Calculations on a (010) film of Y2ScRh3 (about 14 Å thick ({110} on the underlying cubic axes), with Ir for the outermost Rh) with optB88-vdW yield a density of states within about 0.2 eV of the Fermi level of 0.553 states/eV per atom. Calculations on the (110) surface of HfSiO4 (I41/amd) (7.0 Å film) with DFT-PBEsol yield a surface energy of 1.38 J/m². With DFT (r2SCAN), we obtain for the (110) surface of monoclinic PtPd3P (C2/m) (10.6 Å slab) a mean distance to the nearest neighbour of 2.305 Å, a distance between the film's outermost nuclei of 9.676 Å and a shortest distance between two atoms of 2.216 Å. With DFT-PBEsol, we obtain for orthorhombic PbCd3Se2S2 (Pmm2) a volume of 28.8 Å³ per atom. With DFT (r2SCAN), we obtain for tetragonal Y2Pd5Ge2 (P4/mmm) a density of 8.918 g/cm³, a mean distance to the nearest neighbour of 2.637 Å, a lattice constant a of 4.181 Å, a lattice constant c of 9.109 Å and a mean distance from Ge to its 5 nearest neighbours of 2.457 Å. Calculations on the (110) surface of Ag8Zn2Ga (C2/m) (7.8 Å film) with DFT (LDA) yield a density of states within about 0.2 eV of the Fermi level of 0.289 states/eV per atom. With hybrid DFT (HSE06), we obtain for the (001) surface of monoclinic Sc3Zn4Al2 (C2/m) (21.8 Å slab) a computed band gap of 0.00 eV. With DFT (r2SCAN), we obtain for the (100) surface of monoclinic AuCu2In4 (C2/m) (7.1 Å slab) a mean distance to the nearest neighbour of 2.641 Å, a distance between the film's outermost nuclei of 6.317 Å and a shortest distance between two atoms of 2.592 Å. With DFT-PBEsol, we obtain for VGeO4 (I-4) a density of states within about 0.4 eV of the Fermi level of 0.368 states/eV per atom, a spin polarisation near the Fermi level of 90.14 % and a largest spin moment on one atom of 0.738 μB. With Stillinger-Weber (force field), we obtain for Cd4HgTe5 (I-4m2) an elastic constant C44 of 22.14 GPa, a Poisson's ratio (Hill average) of 0.308, a longitudinal speed of sound in a polycrystal of 3.273 km/s, a transverse speed of sound in a polycrystal of 1.724 km/s and an elastic Debye temperature of 177.3 K. With WC, we obtain for the (110) surface of monoclinic AgTeSe4 (P2/c) (4.0 Å slab) a density of states within about 0.2 eV of the Fermi level of 0.276 states/eV per atom. With hybrid DFT (HSE06), we obtain for rhombohedral Ba2MgN6Ge6O6 (R-3) a volume of 15.3 Å³ per atom. With DFT (r2SCAN), we obtain for the (10-10) surface of trigonal PdNiSn2 (P-3m1) (3.5 Å slab) a density of states within about 0.2 eV of the Fermi level of 0.677 states/eV per atom. Calculations on Ge substituting for As in Zr6FeAs2 (P31m) (1 in 6) with HSEsol (remark: doubtful: the cells may differ in a second way, such as a distortion that only some of them made, so their differences needn't come from the stated change) yield a density of states within about 0.4 eV of the Fermi level of 0.651 states/eV per atom. Calculations on Pt_Ti[0] (site 2 of 2) in tetragonal Ti4Pt4GeSi3 (I-42m) (24-atom host supercell) with hybrid DFT (HSE06) yield a computed widest gap near the Fermi level of 0.561 eV and a computed gap between filled and empty levels of 0.291 eV. With DFT-PBEsol, we obtain for the (110) surface of tetragonal Ta8Cr (I4/mmm) (20.6 Å slab) a work function of 4.86 eV.